Relaxed structures from a DFT study of these cases:
- an N vacancy with added H near the interface of Si3N4 on the polar faces of GaN
- an N vacancy near the interface of Si3N4 on the polar faces of GaN

They can include metastable forms and reference structures, such as a clean host or a free molecule. Learned potentials proposed many of the starting structures, and made any amorphous part.

A periodic cell (Ga75H22N145Si50, charge +1, net moment 1 μB), relaxed in r2SCAN:
292
Lattice="11.4786 0 0 -0.4415 11.4701 0 -0.2932 -0.2245 23.9293" pbc="T T T"
H 7.247 10.303 0.021
N 10.161 1.231 0.445
N 0.033 6.629 0.543
N 9.184 4.404 0.685
N 1.685 0.431 0.845
N 6.994 1.965 0.8
N 3.841 2.713 0.841
N 0.763 3.565 0.838
N 6.133 4.98 0.765
N 2.166 8.857 0.838
N 10.539 9.635 0.789
N 4.306 11.088 0.779
N 3.056 5.775 0.869
N 8.304 7.355 0.928
N 5.264 8.078 0.9
N 7.419 10.402 1.01
Ga 8.739 2.499 1.254
Ga 9.232 10.972 1.321
Ga 0.403 1.678 1.364
Ga 5.693 3.171 1.412
Ga 10.951 4.874 1.422
Ga 4.751 6.261 1.419
Ga 1.783 7.029 1.37
Ga 10.134 7.839 1.351
Ga 0.84 10.183 1.393
Ga 6.532 0.272 1.451
Ga 3.373 0.899 1.456
Ga 2.583 4.084 1.469
Ga 7.847 5.561 1.462
Ga 3.915 9.338 1.497
Ga 6.999 8.614 1.562
N 0.352 1.741 3.344
N 8.795 2.505 3.276
N 10.964 4.833 3.344
N 10.103 7.846 3.316
N 9.217 10.938 3.302
N 6.531 0.196 3.406
N 3.47 0.947 3.409
N 5.651 3.26 3.372
N 2.566 4.002 3.414
N 7.873 5.549 3.384
N 4.811 6.316 3.391
N 1.688 7.09 3.358
N 3.904 9.364 3.419
N 0.81 10.123 3.369
N 7 8.613 3.468
Ga 1.677 0.449 3.992
Ga 10.088 1.235 3.997
Ga 7.01 1.996 3.96
Ga 3.898 2.734 4.028
Ga 0.797 3.51 4.002
Ga 9.209 4.268 3.988
Ga 6.1 5.029 4.022
Ga 3.018 5.808 3.988
Ga -0.056 6.602 4.021
Ga 8.348 7.335 4.02
Ga 2.115 8.861 4.03
Ga 10.526 9.646 3.98
Ga 7.454 10.427 4.011
Ga 5.226 8.084 4.059
Ga 4.341 11.158 4.056
N 7.002 1.989 5.935
N 9.212 4.277 5.945
N 10.52 9.645 5.945
N 1.678 0.454 5.972
N 10.086 1.22 5.966
N 3.896 2.742 5.983
N 0.799 3.512 5.964
N 6.11 5.032 5.967
N 3.01 5.808 5.959
N -0.074 6.584 5.973
N 8.338 7.345 5.965
N 5.221 8.097 5.997
N 2.117 8.875 5.987
N 7.451 10.415 5.968
N 4.336 11.161 6.003
Ga 6.554 0.21 6.596
Ga 3.437 0.965 6.62
Ga 0.371 1.732 6.627
Ga 8.758 2.493 6.587
Ga 5.667 3.244 6.591
Ga 2.569 4.021 6.596
Ga 10.974 4.795 6.603
Ga 7.879 5.555 6.569
Ga 4.778 6.299 6.594
Ga 1.698 7.084 6.609
Ga 10.095 7.878 6.609
Ga 6.999 8.624 6.58
Ga 3.886 9.373 6.607
Ga 0.792 10.15 6.633
Ga 9.212 10.907 6.623
N 8.754 2.497 8.545
N 5.658 3.238 8.55
N 7.874 5.569 8.513
N 4.78 6.287 8.545
N 6.989 8.627 8.53
N 6.539 0.199 8.563
N 3.431 0.965 8.582
N 0.378 1.73 8.607
N 2.568 4.014 8.56
N 10.988 4.805 8.568
N 1.694 7.087 8.568
N 10.097 7.905 8.564
N 3.88 9.361 8.552
N 0.787 10.145 8.622
N 9.214 10.9 8.596
Ga 9.199 4.3 9.127
Ga 8.332 7.359 9.138
Ga 5.222 8.083 9.124
Ga 10.077 1.226 9.201
Ga 6.988 1.982 9.186
Ga 3.888 2.747 9.21
Ga 0.824 3.515 9.239
Ga 6.121 5.019 9.152
Ga 3.009 5.792 9.181
Ga -0.087 6.619 9.186
Ga 2.124 8.869 9.211
Ga 7.433 10.402 9.186
Ga 4.311 11.146 9.167
Ga 1.691 0.443 9.286
Ga 10.52 9.652 9.332
N 10.053 1.244 11.146
N 9.2 4.345 11.056
N 6.133 4.987 11.115
N 3.004 5.789 11.138
N -0.103 6.673 11.138
N 8.337 7.383 11.055
N 5.221 8.048 11.063
N 4.267 11.101 11.109
N 6.989 1.969 11.161
N 3.886 2.752 11.176
N 0.823 3.525 11.246
N 2.138 8.846 11.187
N 7.415 10.404 11.156
N 1.7 0.42 11.281
N 10.52 9.71 11.427
Ga 6.466 0.165 11.709
Ga 8.768 2.573 11.701
Ga 10.961 4.866 11.651
Ga 7.87 5.625 11.689
Ga 4.796 6.258 11.697
Ga 1.686 7.063 11.72
Ga 6.973 8.597 11.672
Ga 3.932 9.297 11.732
Ga 5.66 3.219 11.766
Ga 3.477 0.959 11.861
Ga 0.336 1.71 11.86
Ga 2.599 4.036 11.908
Ga 9.103 11.01 11.886
Ga 10.021 7.903 12.03
Ga 0.899 10.098 12.003
H 3.744 1.111 13.447
H 0.191 1.527 13.399
N 6.087 0.005 13.543
N 8.944 2.987 13.555
N 10.835 5.211 13.596
N 8.144 5.837 13.61
N 4.983 6.118 13.607
N 6.898 8.324 13.565
N 2.914 4.341 13.815
N 1.647 6.975 13.77
N 4.08 8.728 13.754
N 9.015 0.015 13.93
N 5.555 3.145 13.857
H 2.155 6.076 13.938
H -0.002 4.524 14.042
Si 8.353 7.513 14.024
N 1.481 9.681 13.977
H 6.528 3.389 14.08
Si 9.171 4.605 14.09
H 4.335 9.669 14.101
Si -0.138 6.843 14.239
Si 5.473 7.622 14.204
H 0.444 2.643 14.443
Si 4.556 4.654 14.361
Si 2.483 8.372 14.521
H 9.31 10.991 14.484
Si 5.58 1.332 14.571
Si 6.95 11.195 14.608
Si 8.825 1.737 14.707
N 0.551 3.381 15.148
N 7.242 1.395 15.264
Si 2.175 3.869 15.289
Si 0.885 10.553 15.262
N 1.532 0.765 15.479
N 8.55 7.952 15.74
N 10.668 10.621 15.681
N 3.374 2.714 15.828
N 9.218 4.345 15.751
N 4.654 0.44 15.9
N 10.094 1.828 15.902
N 5.731 7.645 15.909
N 6.594 10.186 15.91
N -0.351 6.801 15.985
N 4.711 4.82 16.085
Si 10.612 3.448 16.176
N 2.847 8.03 16.183
Si -0.103 0.79 16.267
Si 3.021 1.151 16.274
H 9.078 5.128 16.378
N 1.961 5.25 16.381
Si 7.08 8.61 16.403
Si 9.829 7.604 16.857
Si 4.423 7.922 16.928
N 1.303 10.004 16.9
Si 5.285 10.864 16.922
Si 4.538 3.326 16.978
H 6.43 2.06 17.06
Si 3.457 5.387 17.204
Si 0.511 5.739 17.154
Si -0.35 10.197 17.312
N 4.271 9.571 17.54
N 11.086 4.203 17.606
Si 2.533 9.159 17.621
N 5.695 2.348 17.711
H 6.82 6.033 17.808
N 2.584 1.348 17.914
N 10.314 8.909 17.931
N -0.132 0.318 17.993
N 9.402 6.441 18.035
N 4.083 6.684 18.103
N 7.126 8.763 18.122
N 6.867 0.119 18.165
N 3.488 3.987 18.182
H 2.052 0.603 18.341
N 0.617 6.745 18.572
H 8.732 2.135 18.693
Si 7.937 5.985 18.765
Si 2.673 2.719 18.937
Si 7.391 10.358 18.868
N 9.655 2.2 19.113
Si 10.07 3.878 19.052
Si 5.92 1.269 19.151
N 8.366 4.425 19.319
Si 10.569 6.509 19.343
N 2.121 8.838 19.339
Si 10.376 0.681 19.421
N 8.995 10.668 19.492
Si 10.117 9.286 19.64
Si 6.52 8.119 19.7
Si 4.29 6.268 19.832
N 4.987 -0.073 19.945
Si 1.61 7.259 19.946
N 1.302 3.019 19.964
N 3.829 2.288 20.107
N 10.936 4.979 20.06
N 5.434 4.892 20.159
N 7.511 6.85 20.22
N 2.573 5.852 20.265
N 9.904 7.756 20.298
N 4.912 7.918 20.259
N 6.654 9.746 20.299
N 6.416 2.472 20.359
Si 7.124 4.042 20.43
N 2.151 0.313 20.503
Si 1.129 4.646 20.613
N -0.019 9.88 20.588
Si 1.728 10.057 20.587
Si 3.786 0.731 20.795
Si 4.907 3.357 20.755
Si 4.793 9.729 20.798
N 10.998 0.927 21.134
Si 1.137 1.589 21.059
H -0.381 10.694 21.105
Si 8.703 7.357 21.46
H 0.169 8.226 21.517
N 0.709 7.361 21.558
N 3.15 9.871 21.672
Si 7.271 10.085 21.907
N 8.373 0.275 22.139
N 7.368 4.303 22.168
N 0.775 4.823 22.318
N 8.215 8.734 22.303
N 4.524 3.629 22.41
N 9.553 6.018 22.355
N 5.542 10.141 22.394
H 7.571 0.811 22.494
N 4.087 0.933 22.47
Si 9.808 1.252 22.504
N 1.682 2.295 22.538
N 10.125 3.027 22.517
H 5.494 6.115 22.56
Si -0.159 6.232 22.651
Si 8.973 4.39 22.838
Si 5.79 4.719 22.945
Si 3.435 2.399 23.05
Si 0.385 3.346 23.046
Si 4.063 10.821 22.959
H 1.929 8.631 23.745
H 10.179 9.396 23.696
H 7.957 7.282 23.846
H 5.008 7.907 23.809

A periodic cell (Ga75H22N145Si50), relaxed in r2SCAN:
292
Lattice="11.4786 0 0 -0.4415 11.4701 0 -0.2932 -0.2245 23.9293" pbc="T T T"
H 7.203 10.316 0.016
N 10.151 1.225 0.444
N 0.026 6.619 0.553
N 9.178 4.397 0.69
N 1.67 0.428 0.834
N 6.98 1.965 0.792
N 3.832 2.709 0.834
N 0.756 3.557 0.837
N 6.123 4.979 0.761
N 2.15 8.854 0.83
N 10.523 9.63 0.78
N 4.297 11.083 0.776
N 3.043 5.774 0.86
N 8.29 7.353 0.923
N 5.247 8.076 0.887
N 7.4 10.403 1.003
Ga 8.723 2.496 1.252
Ga 10.12 7.835 1.348
Ga 9.215 10.968 1.311
Ga 3.358 0.897 1.446
Ga 0.39 1.674 1.364
Ga 5.68 3.171 1.407
Ga 10.943 4.866 1.424
Ga 4.737 6.259 1.409
Ga 1.773 7.027 1.374
Ga 0.824 10.181 1.385
Ga 6.515 0.277 1.45
Ga 2.574 4.082 1.463
Ga 7.835 5.558 1.459
Ga 3.898 9.335 1.489
Ga 6.98 8.614 1.552
N 0.331 1.748 3.336
N 8.77 2.512 3.266
N 10.944 4.837 3.34
N 10.079 7.85 3.308
N 9.193 10.944 3.289
N 6.504 0.206 3.398
N 3.445 0.954 3.396
N 5.627 3.268 3.363
N 2.544 4.009 3.405
N 7.849 5.555 3.377
N 4.785 6.323 3.379
N 1.665 7.094 3.353
N 3.878 9.37 3.406
N 0.787 10.128 3.358
N 6.973 8.619 3.455
Ga 1.654 0.456 3.986
Ga 10.063 1.244 3.986
Ga 6.984 2.006 3.957
Ga 3.873 2.74 4.024
Ga 0.777 3.517 4.002
Ga 9.186 4.275 3.982
Ga 6.073 5.038 4.015
Ga 2.995 5.813 3.988
Ga -0.08 6.608 4.02
Ga 8.322 7.342 4.013
Ga 2.091 8.866 4.022
Ga 10.501 9.652 3.971
Ga 7.427 10.436 3.998
Ga 4.312 11.164 4.049
Ga 5.196 8.09 4.051
N 10.053 1.24 5.946
N 6.966 2.007 5.923
N 9.18 4.291 5.931
N 10.486 9.66 5.928
N 7.412 10.435 5.945
N 1.646 0.47 5.956
N 3.861 2.757 5.972
N 0.769 3.53 5.956
N 6.071 5.049 5.954
N 2.977 5.822 5.952
N -0.109 6.598 5.965
N 8.299 7.359 5.952
N 5.178 8.11 5.982
N 2.085 8.883 5.97
N 4.298 11.172 5.989
Ga 6.513 0.229 6.585
Ga 3.404 0.981 6.618
Ga 0.338 1.749 6.618
Ga 8.723 2.51 6.579
Ga 5.63 3.262 6.59
Ga 2.538 4.039 6.603
Ga 10.94 4.808 6.604
Ga 7.841 5.564 6.555
Ga 4.74 6.315 6.6
Ga 1.663 7.097 6.609
Ga 10.058 7.893 6.6
Ga 6.954 8.646 6.556
Ga 3.847 9.387 6.608
Ga 0.764 10.163 6.615
Ga 9.175 10.929 6.597
N 6.484 0.229 8.539
N 8.709 2.523 8.526
N 5.612 3.266 8.537
N 7.826 5.58 8.487
N 4.732 6.311 8.546
N 10.04 7.929 8.55
N 6.926 8.665 8.492
N 3.828 9.38 8.547
N 3.391 0.988 8.569
N 0.338 1.755 8.585
N 2.533 4.043 8.559
N 10.944 4.823 8.562
N 1.646 7.103 8.559
N 0.758 10.162 8.584
N 9.165 10.939 8.553
Ga 9.152 4.322 9.131
Ga 8.25 7.381 9.082
Ga 5.172 8.109 9.128
Ga 10.035 1.258 9.185
Ga 6.941 2.011 9.174
Ga 3.847 2.769 9.222
Ga 0.792 3.536 9.242
Ga 6.077 5.042 9.161
Ga 2.959 5.822 9.214
Ga -0.134 6.64 9.182
Ga 2.073 8.878 9.225
Ga 7.385 10.438 9.152
Ga 4.262 11.165 9.173
Ga 1.648 0.461 9.267
Ga 10.484 9.704 9.275
N 8.197 7.42 10.979
N 10.011 1.29 11.121
N 6.939 2.008 11.13
N 9.143 4.37 11.057
N 6.092 5.02 11.112
N -0.191 6.709 11.127
N 5.168 8.083 11.062
N 7.363 10.466 11.101
N 4.215 11.12 11.113
N 1.642 0.439 11.231
N 3.843 2.773 11.17
N 0.796 3.556 11.233
N 2.944 5.837 11.165
N 2.073 8.847 11.187
N 10.479 9.787 11.315
Ga 10.915 4.888 11.639
Ga 6.406 0.229 11.686
Ga 8.713 2.593 11.709
Ga 7.825 5.674 11.708
Ga 4.751 6.292 11.706
Ga 6.915 8.67 11.657
Ga 3.86 9.309 11.742
Ga 0.301 1.736 11.84
Ga 5.613 3.247 11.787
Ga 1.586 7.072 11.839
Ga 9.884 8.005 11.775
Ga 9.054 11.058 11.847
Ga 3.404 0.981 11.875
Ga 2.578 4.076 11.943
Ga 0.861 10.127 11.989
H 3.485 1.038 13.431
H 0.17 1.527 13.376
N 6.141 0.068 13.552
N 8.876 2.915 13.569
N 10.869 5.047 13.59
N 8.301 5.91 13.587
N 5.101 6.189 13.599
N 6.732 8.812 13.571
N 5.579 3.19 13.809
N 2.987 4.336 13.818
N 1.387 7.058 13.782
N 3.962 8.693 13.762
N 8.878 -0.107 13.884
H 0.049 4.335 13.929
H 6.561 3.386 14.039
Si 9.17 7.394 13.961
N 1.484 9.745 13.967
Si 9.178 4.53 14.077
H 4.1 9.646 14.133
Si 5.477 7.739 14.181
Si 6.848 10.46 14.203
Si 4.62 4.691 14.339
Si -0.162 6.621 14.408
H 9.216 10.943 14.413
H 0.528 2.567 14.518
Si 2.342 8.291 14.507
Si 5.784 1.299 14.707
Si 8.682 1.646 14.755
N 0.614 3.322 15.203
Si 2.233 3.875 15.28
Si 0.902 10.557 15.273
N 1.513 0.758 15.523
N 7.204 1.656 15.499
H 9.213 9.12 15.594
N 9.267 4.334 15.748
N 8.78 8.178 15.745
N 10.676 10.559 15.739
N 3.409 2.699 15.84
N 4.685 0.413 15.909
N 10.081 1.778 15.864
N 5.803 7.635 15.891
N 6.631 10.189 15.89
N 4.758 4.808 16.082
Si 10.632 3.394 16.166
N -0.256 6.691 16.151
N 2.86 8.004 16.183
Si -0.127 0.76 16.278
Si 3.045 1.139 16.271
H 9.141 5.118 16.37
N 2.006 5.195 16.442
Si 7.097 8.63 16.424
Si 4.454 7.897 16.899
N 1.364 10.01 16.914
Si 5.334 10.865 16.896
Si 4.589 3.299 16.971
Si 9.991 7.558 16.992
H 6.468 2.06 17.055
Si 3.517 5.36 17.208
Si 0.578 5.625 17.259
Si -0.266 10.194 17.372
N 4.326 9.541 17.53
N 11.085 4.123 17.64
Si 2.586 9.133 17.616
N 5.724 2.321 17.741
H 6.834 6.02 17.829
N 2.625 1.329 17.923
N -0.111 0.307 18.025
N 10.438 8.886 18.013
N 9.406 6.427 18.094
N 4.139 6.667 18.1
N 7.185 8.737 18.132
N 6.908 0.084 18.181
N 3.555 3.971 18.2
H 2.086 0.591 18.348
H 8.776 2.068 18.579
N 0.638 6.659 18.668
Si 7.937 5.958 18.799
Si 2.709 2.708 18.928
Si 7.429 10.338 18.887
Si 5.959 1.246 19.144
N 9.624 2.148 19.138
Si 10.063 3.821 19.068
N 8.369 4.396 19.333
N 2.133 8.816 19.35
Si 10.387 0.655 19.442
Si 10.579 6.45 19.417
N 9.031 10.626 19.523
Si 6.537 8.102 19.712
Si 10.164 9.263 19.705
Si 4.32 6.248 19.831
N 5.006 -0.089 19.949
N 1.326 3.003 19.957
Si 1.643 7.236 19.989
N 3.823 2.282 20.136
N 10.92 4.909 20.101
N 5.464 4.873 20.175
N 7.524 6.836 20.245
N 2.616 5.835 20.295
N 9.93 7.728 20.344
N 4.931 7.905 20.266
N 6.675 9.726 20.307
N 6.423 2.439 20.383
Si 7.134 4.003 20.443
N 2.169 0.292 20.506
Si 1.142 4.616 20.622
Si 1.755 10.039 20.599
N 0.011 9.857 20.663
Si 3.803 0.721 20.792
Si 4.919 3.339 20.759
Si 4.811 9.72 20.798
N 11.014 0.919 21.142
Si 1.158 1.576 21.051
H -0.342 10.68 21.169
Si 8.711 7.34 21.485
N 0.738 7.341 21.6
H 0.212 8.215 21.566
N 3.17 9.851 21.681
Si 7.284 10.072 21.916
N 8.384 0.262 22.134
N 7.376 4.285 22.178
N 0.786 4.806 22.328
N 8.227 8.724 22.32
N 4.531 3.62 22.413
N 9.56 6.001 22.373
N 5.557 10.133 22.399
H 7.575 0.808 22.455
N 4.095 0.921 22.471
Si 9.814 1.244 22.506
N 1.687 2.283 22.537
N 10.127 3.015 22.523
H 5.506 6.109 22.556
Si -0.148 6.215 22.67
Si 8.976 4.375 22.846
Si 5.794 4.712 22.941
Si 3.439 2.39 23.042
Si 0.388 3.329 23.046
Si 4.072 10.812 22.958
H 1.912 8.62 23.737
H 10.157 9.387 23.688
H 7.942 7.282 23.842
H 4.989 7.905 23.796

A periodic cell (Ga75H22N145Si50), relaxed in r2SCAN:
292
Lattice="11.4786 0 0 -0.4415 11.4701 0 -0.2932 -0.2245 23.9293" pbc="T T T"
H 7.21 10.314 0.016
N 10.153 1.227 0.445
N 0.028 6.621 0.554
N 9.181 4.399 0.691
N 1.673 0.43 0.839
N 6.983 1.967 0.798
N 3.834 2.711 0.835
N 0.758 3.559 0.838
N 6.126 4.981 0.763
N 2.152 8.855 0.83
N 10.526 9.631 0.781
N 4.3 11.084 0.774
N 3.046 5.775 0.866
N 8.292 7.354 0.924
N 5.25 8.077 0.888
N 7.403 10.404 1.003
Ga 8.728 2.498 1.248
Ga 10.123 7.836 1.346
Ga 9.217 10.97 1.308
Ga 6.517 0.276 1.446
Ga 3.363 0.898 1.444
Ga 0.392 1.676 1.362
Ga 5.682 3.173 1.405
Ga 10.946 4.869 1.422
Ga 4.742 6.26 1.409
Ga 1.774 7.028 1.372
Ga 0.826 10.181 1.383
Ga 2.576 4.082 1.462
Ga 7.839 5.559 1.458
Ga 3.902 9.337 1.487
Ga 6.984 8.615 1.551
N 0.334 1.748 3.338
N 8.775 2.513 3.269
N 10.948 4.837 3.342
N 10.083 7.851 3.309
N 9.197 10.944 3.29
N 6.507 0.205 3.398
N 3.45 0.954 3.397
N 5.63 3.268 3.365
N 2.547 4.009 3.407
N 7.854 5.555 3.38
N 4.79 6.323 3.381
N 1.669 7.094 3.355
N 3.882 9.37 3.406
N 0.79 10.128 3.359
N 6.977 8.619 3.457
Ga 1.658 0.456 3.983
Ga 10.067 1.243 3.985
Ga 6.988 2.006 3.953
Ga 3.876 2.74 4.023
Ga 0.781 3.517 4.001
Ga 9.19 4.275 3.982
Ga 6.077 5.038 4.015
Ga 2.999 5.813 3.984
Ga -0.076 6.608 4.019
Ga 8.326 7.343 4.012
Ga 5.201 8.091 4.05
Ga 2.095 8.866 4.022
Ga 10.505 9.653 3.969
Ga 7.431 10.436 3.996
Ga 4.316 11.164 4.048
N 10.059 1.238 5.948
N 6.971 2.005 5.923
N 9.185 4.29 5.936
N 10.49 9.659 5.928
N 7.418 10.433 5.947
N 1.65 0.469 5.957
N 3.864 2.756 5.974
N 0.774 3.529 5.959
N 6.076 5.048 5.958
N 2.98 5.822 5.952
N -0.105 6.598 5.967
N 8.304 7.359 5.955
N 5.183 8.11 5.984
N 2.089 8.883 5.973
N 4.303 11.172 5.99
Ga 6.518 0.227 6.584
Ga 3.408 0.979 6.617
Ga 0.343 1.747 6.618
Ga 8.728 2.506 6.577
Ga 5.634 3.258 6.585
Ga 2.543 4.039 6.603
Ga 10.947 4.809 6.603
Ga 7.846 5.565 6.555
Ga 4.743 6.315 6.596
Ga 1.668 7.097 6.61
Ga 10.064 7.894 6.598
Ga 6.959 8.646 6.557
Ga 3.851 9.387 6.607
Ga 0.767 10.163 6.616
Ga 9.181 10.927 6.599
N 6.491 0.225 8.541
N 8.715 2.517 8.529
N 5.617 3.259 8.535
N 7.833 5.58 8.495
N 4.735 6.31 8.545
N 6.933 8.664 8.496
N 3.832 9.379 8.548
N 3.396 0.986 8.571
N 0.344 1.754 8.588
N 2.539 4.045 8.562
N 10.951 4.823 8.566
N 1.65 7.102 8.562
N 10.046 7.931 8.55
N 0.76 10.161 8.587
N 9.172 10.934 8.557
Ga 9.162 4.314 9.117
Ga 6.074 5.036 9.144
Ga 8.261 7.387 9.08
Ga 5.177 8.108 9.126
Ga 10.043 1.25 9.188
Ga 6.945 2.005 9.173
Ga 3.851 2.767 9.222
Ga 0.8 3.534 9.241
Ga 2.964 5.824 9.218
Ga -0.13 6.645 9.186
Ga 2.076 8.878 9.226
Ga 7.393 10.437 9.158
Ga 4.268 11.163 9.174
Ga 1.654 0.458 9.27
Ga 10.489 9.701 9.287
N 8.21 7.417 10.989
N 10.019 1.28 11.125
N 6.944 2.001 11.132
N 9.158 4.358 11.055
N 6.097 5.011 11.102
N -0.194 6.714 11.132
N 5.174 8.079 11.062
N 7.374 10.459 11.108
N 4.222 11.117 11.114
N 1.647 0.438 11.233
N 3.848 2.773 11.171
N 0.804 3.558 11.239
N 2.955 5.843 11.175
N 2.074 8.847 11.187
N 10.484 9.78 11.329
Ga 10.93 4.89 11.626
Ga 7.84 5.655 11.61
Ga 6.414 0.218 11.695
Ga 8.719 2.575 11.704
Ga 4.766 6.291 11.708
Ga 6.915 8.667 11.664
Ga 3.859 9.306 11.738
Ga 0.309 1.732 11.844
Ga 5.616 3.236 11.789
Ga 1.585 7.078 11.845
Ga 9.88 8.009 11.821
Ga 3.41 0.978 11.877
Ga 2.588 4.078 11.946
Ga 9.064 11.05 11.872
Ga 0.867 10.127 12.003
H 3.498 1.041 13.431
H 0.178 1.53 13.38
N 6.152 0.048 13.556
N 8.884 2.892 13.567
N 10.804 5.092 13.573
N 8.243 5.891 13.611
N 5.18 6.177 13.605
N 6.724 8.795 13.573
N 5.583 3.197 13.804
N 2.996 4.363 13.818
N 1.354 7.071 13.783
N 3.938 8.681 13.753
N 8.894 -0.13 13.903
H -0.011 4.384 13.943
H 6.566 3.359 14.048
H 7.301 5.887 14.02
N 1.485 9.761 13.965
Si 9.195 4.482 14.088
Si 9.151 7.53 14.086
H 4.078 9.634 14.126
Si 5.447 7.761 14.197
Si 6.862 10.443 14.222
Si 4.625 4.686 14.348
Si -0.195 6.658 14.424
H 0.517 2.6 14.496
Si 2.316 8.299 14.518
H 9.214 10.898 14.454
Si 5.792 1.269 14.718
Si 8.697 1.615 14.763
N 0.597 3.373 15.162
Si 2.229 3.896 15.278
Si 0.901 10.583 15.27
N 1.527 0.786 15.514
N 7.213 1.655 15.491
N 10.684 10.596 15.711
N 3.407 2.715 15.837
N 9.252 4.336 15.755
N 8.674 7.982 15.759
N 4.688 0.415 15.911
N 10.094 1.793 15.862
N 5.77 7.651 15.89
N 6.627 10.167 15.894
N 4.766 4.815 16.085
Si 10.634 3.405 16.173
N -0.277 6.698 16.152
N 2.845 8.014 16.184
Si -0.115 0.769 16.278
Si 3.05 1.153 16.27
H 9.156 5.146 16.352
N 2.005 5.21 16.439
Si 7.145 8.592 16.399
Si 9.903 7.568 16.941
Si 4.44 7.911 16.906
N 1.343 10.016 16.907
Si 5.338 10.849 16.897
Si 4.588 3.305 16.974
H 6.466 2.062 17.056
Si 3.515 5.367 17.212
Si 0.573 5.65 17.254
Si -0.306 10.184 17.333
N 4.306 9.55 17.535
N 11.092 4.131 17.637
Si 2.565 9.146 17.615
N 5.722 2.324 17.739
H 6.839 6.02 17.833
N 2.625 1.337 17.921
N -0.119 0.302 18.014
N 10.404 8.88 17.988
N 9.417 6.419 18.099
N 4.133 6.674 18.102
N 7.182 8.733 18.125
N 6.906 0.082 18.175
N 3.552 3.976 18.2
H 2.075 0.599 18.334
H 8.773 2.08 18.598
N 0.647 6.67 18.667
Si 7.948 5.96 18.799
Si 2.707 2.713 18.93
Si 7.429 10.331 18.874
Si 5.961 1.243 19.142
N 9.634 2.155 19.136
Si 10.067 3.832 19.07
N 8.371 4.395 19.336
N 2.133 8.822 19.349
Si 10.387 0.654 19.433
Si 10.583 6.465 19.404
N 9.027 10.63 19.52
Si 6.542 8.103 19.7
Si 10.162 9.264 19.68
Si 4.32 6.254 19.833
N 5.008 -0.085 19.949
N 1.324 3.008 19.958
Si 1.646 7.241 19.989
N 3.82 2.287 20.139
N 10.926 4.923 20.099
N 5.463 4.876 20.176
N 7.526 6.837 20.246
N 2.618 5.841 20.301
N 9.933 7.737 20.342
N 4.935 7.907 20.265
N 6.675 9.727 20.301
N 6.423 2.441 20.381
Si 7.135 4.006 20.441
N 2.169 0.297 20.506
Si 1.142 4.624 20.621
N 0.009 9.861 20.644
Si 1.752 10.044 20.594
Si 3.804 0.724 20.791
Si 4.919 3.342 20.758
Si 4.814 9.72 20.793
N 11.014 0.921 21.141
Si 1.157 1.579 21.05
H -0.35 10.678 21.154
Si 8.713 7.347 21.48
N 0.739 7.348 21.602
H 0.208 8.219 21.56
N 3.17 9.854 21.678
Si 7.287 10.072 21.909
N 8.386 0.264 22.134
N 7.377 4.285 22.179
N 0.788 4.811 22.33
N 8.226 8.725 22.324
N 4.534 3.622 22.415
N 9.561 6.006 22.374
N 5.559 10.135 22.396
H 7.576 0.809 22.455
N 4.096 0.923 22.471
Si 9.817 1.245 22.499
N 1.687 2.285 22.538
N 10.129 3.018 22.524
H 5.511 6.112 22.559
Si -0.147 6.22 22.666
Si 8.978 4.38 22.844
Si 5.797 4.713 22.94
Si 3.441 2.392 23.041
Si 0.389 3.333 23.045
Si 4.074 10.812 22.953
H 1.914 8.622 23.737
H 10.158 9.387 23.689
H 7.946 7.286 23.843
H 4.994 7.906 23.798
